Computed values

LDA run on Li₂NbO₆Ta in R3, No. 146, neutral O self-interstitial, 40 atoms/cell finished: calculated largest energy gap near the Fermi level = 2.806 eV, calculated occupied-unoccupied gap = 2.806 eV